formula; space group; system; method; result
orthorhombic NbMo; #65; -; GGA-PBEsol; atomic volume 16.4 Å3/atom
InP; -; uniaxially strained by -1.5% along [110]; optB88-vdW; minimum optical phonon frequency ω_min at the Γ point (imaginary modes negative) 286.9 cm-1